Simulation summary

substitutional Al on the Zr site with a paired O vacancy at the 180° domain boundary on the (010) plane in polar Pca2₁ ZrO2, defect complex of charge +1 at (0, 0, 0) and (0.25, -0.25, -0.25) in the paraelectric parent cell, 3-coordinated O site, one per 54 Å² of wall, tetragonal pattern unreversed, polar layers unshifted, oxygen staying within its cation tetrahedron as the wall advances
functional: HSE06 on r2SCAN+rVV10 geometries
remark: not checked against measurements
domain-wall motion barrier without the defect, for the same wall area: 0.041 eV

hafnon (HfSiO4), defect pair of fluorine on the oxygen site and a vacancy on the oxygen sublattice, charge 0, spin 1/2, about Cs symmetry, nucleus: F with 2 Hf at 2.06 to 2.27 Å and 1 Si at 2.35 Å, part of the defect, 2.35 Å from the atom with the most spin
functional: HSE06
remark: this charge is never the stable one
net spin within the atom's Voronoi cell: 0.064 electrons
s-orbital spin population in the atom's PAW sphere: 0.005 electrons
p-orbital spin population in the atom's PAW sphere: 0.021 electrons

amorphous In-Zn oxide (In:Zn = 2:1), O atom (bonded to 3 In and 1 Zn; 2.79 Å from the defect) at two interstitial H from a split H2 (charge 0; as one H on metal and a hydroxyl; the metals nearest to either H are Zn at 1.6 Å, Zn at 2.4 Å, In at 2.5 Å, Zn at 2.6 Å and In at 2.7 Å)
functional: r2SCAN
remark: not checked against measurements; a learned potential made the glass; with the core hole its sign may differ
initial-state O 1s core-level binding energy shift relative to the O average in the defect-free film: -0.43 eV
O 1s binding energy shift in the initial-state approximation, relative to the same atom without the defect: -0.04 eV

interstitial O in amorphous InGaZnO4 (cooling rate of 3 × 10¹² K/s)
functional: HSE06 (relaxed in HSE06)
remark: a learned potential made the glass; not checked against measurements; it may sooner change its charge at some sites; a lower hop is often missed
standard deviation over sites of the lowest single-hop barrier (charge -2, the spare oxide ion moves on): 0.35 eV

2H-MoS2, defect pair of a vacancy on the molybdenum sublattice and an interstitial hydrogen atom, 2H polytype, at the measured lattice, charge -3, atom: S with 2 Mo at 2.35 to 2.36 Å, 2.5 Å from the defect
functional: r2SCAN ΔSCF
remark: such values missed their lab check, which had only other elements; an unsure alignment
change in sulfur 2p binding energy from its perfect-crystal value: -2.42 eV
initial-state component of the sulfur 2p XPS chemical shift, referenced to the defect-free host: -2.17 eV

reactant-complex minimum on the gas-phase potential energy surface for the oxidative addition NiCl2 + H2S → NiH(SH)Cl2, triplet state
functional: ωB97X-D3(BJ)
S–H distance (bond broken in the reaction): 1.34 angstrom
S-H Mayer bond order (bond broken by the reaction): 0.96
Ni–S separation for the bond created by the reaction: 2.36 angstrom
Ni-S MBO (bond formed on reaction): 0.54
Ni–H separation for the bond created by the reaction: 2.87 angstrom
Ni-H MBO (bond formed on reaction): 0.00

reaction Ni(iPr-dad)2* → Ni(CH3CH(CH3)NCHCHNC(CH3)CH3)(iPr-dad)* + H* on Al/Ni-terminated NiAl(110) precovered with 8.5 H per nm², 1.64 nm² cell, iPr-dad: 1,4-diisopropyl-1,4-diazabutadiene
functional: rev-vdW-DF2
remark: this method missed its lab check on clean surfaces' barriers
activation barrier relative to the adsorbed reactant: 0.84 eV
ΔE_TS relative to the clean surface (gas-phase reference for both): 0.38 eV

3C-SiC, defect pair of boron on the silicon site and an interstitial hydrogen atom, 3C polytype, charge 0, C3v symmetry, local vibrational mode: the 2nd highest of 2, in a phonon gap
functional: r2SCAN
kinetic energy distribution (KED) fraction for one carbon atom 1.09 Å from the defect's hydrogen: 0.52
fractional contribution of the defect's boron atom to the kinetic energy of the mode: 0.09
fractional contribution of the defect's hydrogen atom to the kinetic energy of the mode: 0.04

Pt(111) (clean surface), Ga atom (in C2H5Ga; bonded to C, and to 3 Pt of the surface) of reacted GaEt3 (split into C2H5Ga (on Pt) and 2 × C2H5 (on Pt)), adsorbate coverage of 0.94 per nm²
functional: PBEsol ΔSCF on r2SCAN+rVV10 geometries
remark: its lab check passed, but had no case like this; its calibration, in a metal, may not carry over; other products may be lower
Ga 2p3/2 core-level binding energy relative to E_F (calibrated against one experimental peak): 1116.19 eV

interstitial O atom in the vicinity of the a-HfO2/a-InGaZnO4 interface, 1.1 Å into the amorphous InGaZnO4 layer from interface #1, charge-+2 geometry bonded to 1 Hf + 1 O + 1 Zn, charge--2 geometry bonded to 2 In + 1 Zn
functional: HSE06
remark: one site in one model; includes a wider rearrangement of the stack; the defect moves or rebonds away from this site; not converged with the cell's size; this method missed its lab check
disproportionation energy U_eff for 2 D^q → D^(q+1) + D^(q−1), q = +1: -0.26 eV
disproportionation energy U_eff for 2 D^q → D^(q+1) + D^(q−1), q = 0: -0.01 eV
disproportionation energy U_eff for 2 D^q → D^(q+1) + D^(q−1), q = -1: 0.62 eV

TiAlN2 (I41/amd), Ar trapped at a vacancy of Al
functional: PBEsol on rescaled r2SCAN geometries
remark: not checked against measurements; the small cell strains the interstitial, raising its energy; the lone vacancy reconstructs, with one Ti atom moved from its own site to a site of Al
log₁₀ c_v for 50% Ar trapping at 100 °C (c_v in vacancies per host atom): -67.3
log₁₀ c_v for 50% Ar trapping at 400 °C (c_v in vacancies per host atom): -37.3
log₁₀ c_v for 50% Ar trapping at 800 °C (c_v in vacancies per host atom): -23.3

W(110) (clean), band of the antisymmetric W-C stretch of C bonded to O and three W (mixed with the skeletal bend at C bonded to O and three W; the lower in wavenumber of 2 such; one mode per cell) at the reacting site after the step Mo(CO)6 → Mo(CO)5* + CO*, in-plane cell area of 1.1 nm²
functional: PBEsol
remark: such values missed their lab check in r2SCAN+rVV10; the product may have lower forms
ν̃_harm: 347 cm^-1

bare anatase TiO2(001), etch step NF3(g) → 2 F (each on 1 Ti) + NF (on 1 O), with the surface's Ti-O and Ti-O parted (NF3 breaking its N-F bond), 1.28 nm² cell
functional: transition-state theory on r2SCAN+rVV10
remark: not checked against measurements; the surface is metastable, as it has a lower form
log10 of the reaction rate per free site (s⁻¹) from the gas at 1 Torr and 25 °C: 3.0
log10 of the reaction rate per free site (s⁻¹) from the gas at 1 Torr and 250 °C: 2.2
log10 of the reaction rate per free site (s⁻¹) from the gas at 1 Torr and 600 °C: 2.0
common logarithm of the elementary-step rate constant in s⁻¹ at 25 °C, referenced to the adsorbed state: 8.5
common logarithm of the elementary-step rate constant in s⁻¹ at 250 °C, referenced to the adsorbed state: 9.9
common logarithm of the elementary-step rate constant in s⁻¹ at 600 °C, referenced to the adsorbed state: 10.7

2H-AlN, defect pair of carbon on the nitrogen site and a vacancy on the aluminum sublattice, N↑ − N↓ equivalent to 1 μB at q = +1 and 0 μB at q = 0, higher-lying local minimum at q = +1
functional: DD-r2SCAN
remark: it has rearranged away from the named sites; one charge is never the lowest (negative U); the same atoms are lower as another defect; such barriers missed their lab check, and real ones can be far lower
Marcus activation energy for electron capture by the defect in charge state +1: 2.41 eV

amorphous In-Ga-O with In:Ga = 2:1, In atom (bonded to 6 O at 2.07 to 2.65 Å), quenched structure 5, no defects
functional: r2SCAN
remark: such values missed their lab check, which had only other elements; a learned potential made the glass
QCC C_Q for In-115: 322 MHz
η (EFG): 0.37

supported W_6 cluster on hydroxylated α-Al2O3(0001) at a bridging-OH density of 15.3 nm⁻², most stable configuration found, no reaction with the surface
functional: r2SCAN+rVV10
remark: this method missed its lab check; the intact adatom is only metastable; rests on an intact structure that is metastable against reacting with the surface
cluster binding energy per atom vs. separated adatoms on the surface (positive = bound): 3.86 eV